DFT results

With anisotropic Eliashberg theory in r2SCAN, we obtain for Li<sub>3</sub>ZnAl<sub>2</sub> in I4<sub>1</sub>/amd (spin-orbit: if heavy) a superconducting temperature by anisotropic Eliashberg theory in r2SCAN, with any correction for spin-orbit coupling of 0.0 K.